Computed values

ordered BeHg₀.₅Zn₀.₅S₂ (Cm) was studied in r2SCAN, where its V/N equals 18.3 Å^3/atom.